First-principles data

* amorphous InGaZnO4 with a low mass density of 5.24 g cm⁻³, O atom (neighbours Ga at 1.82 Å (which has 4 O), In at 2.08 Å (4 O), In at 2.18 Å (6 O); 2.75 Å from the defect) at an O vacancy (charge +1; the missing O was bonded to 1 In, 1 Ga and 1 Zn; nearest metals In at 1.8 Å, Zn at 2.1 Å, Ga at 2.8 Å, In at 3.0 Å and Ga at 3.3 Å): DFT-r2SCAN (remark: not checked against measurements; a learned potential made the glass; this form is never the stable one in HSE06) isotropic ¹⁷O hyperfine coupling -49.2 MHz, principal ¹⁷O hyperfine value (smallest in size) -37.4 MHz, principal ¹⁷O hyperfine value (middle in size) -37.5 MHz, principal ¹⁷O hyperfine value (largest in size) -72.8 MHz
* amorphous Ga-Zn-O with Ga:Zn = 5:1, O atom (neighbours Ga at 1.89 Å (which has 5 O), Ga at 1.91 Å (3 O), Ga at 2.02 Å (5 O), Zn at 2.39 Å (5 O); 2.32 Å from the defect) at an O vacancy (charge +1; the missing O was bonded to 3 Ga; nearest metals Ga at 1.6 Å, Ga at 2.7 Å, Ga at 2.8 Å, Ga at 3.1 Å and Ga at 3.4 Å): HSE06 on r²SCAN geometries (remark: not checked against measurements; a learned potential made the glass; this form is never the stable one in HSE06) isotropic ¹⁷O hyperfine coupling -66.8 MHz, principal ¹⁷O hyperfine value (smallest in size) -56.4 MHz, principal ¹⁷O hyperfine value (middle in size) -57.1 MHz, principal ¹⁷O hyperfine value (largest in size) -86.9 MHz
* amorphous 1:3:6 indium-gallium-zinc oxide, O atom (neighbours Ga at 1.84 Å (which has 3 O), Ga at 1.84 Å (4 O), Zn at 1.97 Å (4 O); 3.09 Å from the defect) at an O vacancy (charge +1; the missing O was bonded to 2 Ga and 2 Zn; nearest metals Ga at 1.8 Å, Zn at 1.9 Å, Ga at 2.4 Å, Zn at 2.4 Å and Ga at 3.5 Å): LAK on r²SCAN geometries (remark: not checked against measurements; a learned potential made the glass; this form is never the stable one in HSE06) isotropic ¹⁷O hyperfine coupling -37.9 MHz, principal ¹⁷O hyperfine value (smallest in size) -24.1 MHz, principal ¹⁷O hyperfine value (middle in size) -24.4 MHz, principal ¹⁷O hyperfine value (largest in size) -65.2 MHz
* amorphous 1:3:2 indium-gallium-zinc oxide, O atom (neighbours Ga at 1.86 Å (which has 3 O), Zn at 2.00 Å (4 O), Zn at 2.10 Å (5 O), In at 2.19 Å (5 O); 2.54 Å from the defect) at an O vacancy (charge +1; the missing O was bonded to 2 Ga and 1 Zn; nearest metals Ga at 1.8 Å, Ga at 1.8 Å, Zn at 2.1 Å, Ga at 2.9 Å and Zn at 3.5 Å): HSE06 on r²SCAN geometries (remark: not checked against measurements; a learned potential made the glass; this form is never the stable one in HSE06) isotropic ¹⁷O hyperfine coupling -29.0 MHz, principal ¹⁷O hyperfine value (smallest in size) -14.3 MHz, principal ¹⁷O hyperfine value (middle in size) -14.4 MHz, principal ¹⁷O hyperfine value (largest in size) -58.3 MHz
* Ga2O3 in the amorphous phase, O atom (neighbours Ga at 1.83 Å (which has 4 O), Ga at 1.87 Å (5 O), Ga at 2.21 Å (5 O); 2.31 Å from the defect) at interstitial H (charge 0; as unbonded H; nearest metals Ga at 2.4 Å, Ga at 2.4 Å, Ga at 2.5 Å, Ga at 2.7 Å and Ga at 3.0 Å): DFT-r2SCAN (remark: a learned potential made the glass; this form is never the stable one in HSE06) isotropic ¹⁷O hyperfine coupling -32.2 MHz, principal ¹⁷O hyperfine value (smallest in size) -20.0 MHz, principal ¹⁷O hyperfine value (middle in size) -20.8 MHz, principal ¹⁷O hyperfine value (largest in size) -55.9 MHz